First-principles data

PBE+D3(BJ) gives KAgH2O2 (Pm) a theoretical minimum vertical band gap of 1.178 eV.
DFT-HSE06 gives Sc2Ge2Te5 (P-3m1) (-0.8% biaxial strain in the (10-10) plane) a theoretical minimum vertical band gap of 0.976 eV.
DFT-HSE06 gives silver tetrafluoroborate (Cmcm, No. 63) a theoretical minimum vertical band gap of 5.356 eV.
GW (G0W0 from PBE) gives magnesium telluride (Fm$\bar{3}$m, No. 225) a theoretical minimum vertical band gap of 3.042 eV. Measurements on MgTe (zincblende, F-43m) find a band gap of 3.4 eV (direct, low temperature).